[Ca(SO4)(H2O)5](aq), distorted pentagonal bipyramidal, singlet, ligand bound by 2 sulfuryl O; ligand, in any protonation state: sulfate; B3LYP-D4/C-PCM with no outer waters; O–H bond length for the most positively charged H 0.970 angstrom; zero-point energy (ZPE) 353.6 kJ mol⁻¹; coordination number of Ca 7
aqueous [Fe(CN)5(H2O)]³⁻, octahedral, singlet, ligand bound by 5 C; ligand, in any protonation state: cyanide; B3LYP-D4/C-PCM with no outer waters (remark: a species may have a lower form); O–H bond length for the most positively charged H 0.970 angstrom; zero-point energy (ZPE) 172.3 kJ mol⁻¹; coordination number of Fe 6
[SbCl(OH)5]- (solvent: water), octahedral, singlet; B3LYP-D4/C-PCM with no outer waters; O–H bond length for the most positively charged H 0.971 angstrom; zero-point energy (ZPE) 174.2 kJ mol⁻¹; coordination number of Sb 6
[Fe(C3H4N2)(OH)(H2O)4]⁺(aq), octahedral, quintet, ligand bound by 1 ring N, protonated at ring N; ligand, in any protonation state: pyrazole; B3LYP-D4/C-PCM with no outer waters; O–H bond length for the most positively charged H 0.971 angstrom; zero-point energy (ZPE) 473.6 kJ mol⁻¹; coordination number of Fe 6
[SnCl(OH)2]- (solvent: water), trigonal pyramidal, singlet; B3LYP-D4/C-PCM with no outer waters; O–H bond length for the most positively charged H 0.970 angstrom; zero-point energy (ZPE) 64.9 kJ mol⁻¹; coordination number of Sn 3
[In(C2H6O7P2)(OH)(H2O)3](aq), octahedral, singlet, ligand bound by 2 phosphoryl O, protonated at alcohol O and phosphoryl O ×2; ligand, in any protonation state: 1-hydroxyethane-1,1-diphosphonate; B3LYP-D4/C-PCM with no outer waters; O–H bond length for the most positively charged H 0.973 angstrom; zero-point energy (ZPE) 510.1 kJ mol⁻¹; coordination number of In 6
[Nb(C6H5O7)(OH)3]- (solvent: water), distorted octahedral, singlet, ligand bound by 1 alcohol O and 2 carboxyl O, protonated at carboxyl O; ligand, in any protonation state: citrate; B3LYP-D4/C-PCM with no outer waters; O–H bond length for the most positively charged H 0.970 angstrom; zero-point energy (ZPE) 410.9 kJ mol⁻¹; coordination number of Nb 6
aqueous [Ba(NO3)(H2O)8]⁺, distorted capped square antiprismatic, singlet, ligand bound by 1 O; ligand, in any protonation state: nitrate; B3LYP-D4/C-PCM with no outer waters; O–H bond length for the most positively charged H 0.970 angstrom; zero-point energy (ZPE) 529.5 kJ mol⁻¹; coordination number of Ba 9
[Mn(C3H4N2)(OH)(H2O)4]⁺(aq), octahedral, sextet, ligand bound by 1 ring N, protonated at ring N; ligand, in any protonation state: pyrazole; B3LYP-D4/C-PCM with no outer waters; O–H bond length for the most positively charged H 0.971 angstrom; zero-point energy (ZPE) 470.4 kJ mol⁻¹; coordination number of Mn 6
aqueous [Rh(OH)4(H2O)2]⁻, octahedral, singlet; B3LYP-D4/C-PCM with no outer waters; O–H bond length for the most positively charged H 0.973 angstrom; zero-point energy (ZPE) 265.1 kJ mol⁻¹; coordination number of Rh 6
[Ti(HCO3)(OH)3(H2O)2](aq), distorted octahedral, singlet, ligand bound by 1 O, protonated at O; ligand, in any protonation state: carbonate; B3LYP-D4/C-PCM with no outer waters; O–H bond length for the most positively charged H 0.971 angstrom; zero-point energy (ZPE) 302.9 kJ mol⁻¹; coordination number of Ti 6
aqueous [Ru(C2H4NO2)(OH)(H2O)3]⁺, octahedral, doublet, ligand bound by 1 amine N and 1 carboxyl O; ligand, in any protonation state: glycinate; B3LYP-D4/C-PCM with no outer waters; O–H bond length for the most positively charged H 0.972 angstrom; zero-point energy (ZPE) 423.4 kJ mol⁻¹; coordination number of Ru 6
[Cu(C2HO4)(H2O)5]⁺(aq), octahedral, doublet, ligand bound by 1 carboxyl O, protonated at carboxyl O; ligand, in any protonation state: oxalate; B3LYP-D4/C-PCM with no outer waters; O–H bond length for the most positively charged H 0.972 angstrom; zero-point energy (ZPE) 419.6 kJ mol⁻¹; coordination number of Cu 6
[Ni(C3H4N2)(OH)(H2O)4]⁺(aq), octahedral, triplet, ligand bound by 1 ring N, protonated at ring N; ligand, in any protonation state: imidazole; B3LYP-D4/C-PCM with no outer waters; O–H bond length for the most positively charged H 0.971 angstrom; zero-point energy (ZPE) 483.3 kJ mol⁻¹; coordination number of Ni 6
[Ni(NH3)(OH)(H2O)4]⁺(aq), octahedral, triplet; B3LYP-D4/C-PCM with no outer waters; O–H bond length for the most positively charged H 0.971 angstrom; zero-point energy (ZPE) 389.1 kJ mol⁻¹; coordination number of Ni 6
[RuF4(OH)(H2O)]- (solvent: water), octahedral, triplet; B3LYP-D4/C-PCM with no outer waters; O–H bond length for the most positively charged H 0.973 angstrom; zero-point energy (ZPE) 122.5 kJ mol⁻¹; coordination number of Ru 6